When [Ga(H2NSO3)(H2O)5]²⁺ in aqueous solution (octahedral, singlet, ligand bound by 1 sulfuryl O; ligand, in any protonation state: sulfamate) is calculated with ωB97M-V/SMD//B3LYP-D4 with no outer waters, the Wiberg bond order from Ga to the ligand's sulfuryl O is 0.46, the lowest Wiberg bond order from Ga to water is 0.40 and the highest Wiberg bond order from Ga to water is 0.41.